Task: estimate the transition-state theory on r²SCAN+rVV10 result for the reaction SiHCl3(g) → SiHCl2* + Cl* (dissociative adsorption; the two halves go to the two atoms of one dimer) at whichever two nearby dimer atoms give the lowest path (bare Si and bare Si) on clean Si(001)-2×1 (2.36 nm² cell) (remark: this method missed its lab check on barriers; a barrierless path may exist).
Answer: log10 of the rate of crossing the barrier in s⁻¹ (from the gas at 1 Torr, per free site, 400 °C) 2.4, log10 of the rate of crossing the barrier in s⁻¹ (from the gas at 1 Torr, per free site, 600 °C) 2.1, log10 of the rate of crossing the barrier in s⁻¹ (from the gas at 1 Torr, per free site, 800 °C) 2.0, log10 of the rate of crossing the barrier in s⁻¹ (from the gas at 1 Torr, per free site, 1000 °C) 2.0, log10 of the rate constant of crossing the barrier in s⁻¹ (from the adsorbed state, 400 °C) 10.8 and log10 of the rate constant of crossing the barrier in s⁻¹ (from the adsorbed state, 600 °C) 11.0